DFT results

With PET-OMAD-S (machine-learned potential), we obtain for B<sub>5</sub>N<sub>3</sub>PAs [No. 44] a Voigt–Reuss–Hill shear modulus of 173.9 GPa, an E<sub>VRH</sub> of 422.4 GPa, a Poisson's ratio ν<sub>H</sub> in the Hill approximation of 0.214, an empirically estimated Vickers hardness of 26.27 GPa, an isotropic aggregate V<sub>P</sub> of 10.85 km s⁻¹ and a transverse acoustic velocity v<sub>T</sub> in polycrystalline form of 6.541 km s⁻¹.